DFT (PBE) gives CuAu-ordered GaInP2 (P-4m2, tetragonal) ((001) plane strained biaxially by +1%) a unit cell dimension a of 4.082 Å, a c lattice constant of 5.708 Å, a density of 4.302 g/cm³, a nearest-neighbor distance averaged over all atoms of 2.459 Å, a distance from phosphorus to the closest atom in its first coordination shell of 2.425 Å and a maximum distance from P to its first-shell neighbors of 2.560 Å.
PET-OMAD-S (machine-learned potential) predicts that NbSiC2 (P3m1) (P3m1 order with 38% unlike pairs) has a c44 of 36.65 GPa, a highest Γ-point phonon frequency of the simulation cell of 777.0 cm-1 and a ΔE relative to the P3m1 ordered structure (25% unlike pairs) of 46.84 meV per atom.
PET-OMat-S (machine-learned potential) predicts that trigonal AlAs4GaIn2 (P3m1, trigonal) has a V/N of 26.6 Å3/atom.
PBE+D3(BJ) gives monoclinic MoSe4Ta (Cm, monoclinic) ((100) plane strained biaxially by +2%) a V/N of 20.9 Å3/atom.
r2SCAN+rVV10 predicts that trigonal GeSSe (P3m1, trigonal) has a Voigt–Reuss–Hill shear modulus of 24.58 GPa, a modulus of elasticity (Hill average) of 61.27 GPa, a c11 of 150.7 GPa, a c12 of 43.17 GPa and a c13 of 11.74 GPa.
DFT (PBEsol) predicts that cubic perovskite BaMoO3 (Pm-3m, cubic) has a V/N of 12.9 Å3/atom.
PET-MAD-S 1.6 (machine-learned potential) predicts that hexagonal Ge3Pb (P6_3mc, hexagonal) (remark: without LO-TO splitting) has an ω_max(Γ) of 254 cm-1.
DFT (PBEsol) gives antiperovskite CCo3Mg a V/N of 10.4 Å3/atom.
DFT (PBE) predicts that hexagonal N2TaV (P-6, hexagonal) (-0.75% uniaxial deformation along [0001]) (remark: doubtful) has a DOS near EF (about ±0.4 eV) of 0.252 states/eV per atom.
HSE06@PBE predicts that trigonal Mo4SSe7 (P3m1, trigonal) ((0001) plane strained biaxially by +2%) has a computed smallest direct gap of 1.123 eV.
PET-MAD-S 1.6 (machine-learned potential) gives trigonal CNTa4 (P312, trigonal) (remark: without LO-TO splitting) an ω_max(Γ) of 683 cm-1.
r2SCAN meta-GGA gives trigonal HgS3Zn2 (P3m1, trigonal) ((0001) plane strained biaxially by +1%) a V/N of 21.9 Å3/atom.